Calculated properties

r2SCAN meta-GGA gives HoNiSi$_2$ in #63 a critical temperature T$_c$ (Coulomb pseudopotential μ* = 0.10, 4f moments excluded) of 0.74 K and a critical temperature T$_c$ (Coulomb pseudopotential μ* = 0.16, 4f moments excluded) of 0.00 K.
r2SCAN meta-GGA gives TbCuSb$_2$ in #129 a critical temperature T$_c$ (Coulomb pseudopotential μ* = 0.10, 4f moments excluded) of 0.51 K and a critical temperature T$_c$ (Coulomb pseudopotential μ* = 0.16, 4f moments excluded) of 0.00 K.